DFT results

Compound & Symmetry & Theory & Volume [Å³ per atom] \\
\hline
Ga$_3$In$_3$N$_8$Y$_2$ & P3m1, #156 & DFT-PBEsol & 14 \\
YZrTe & P4/nmm & DFT-PBEsol & 24 \\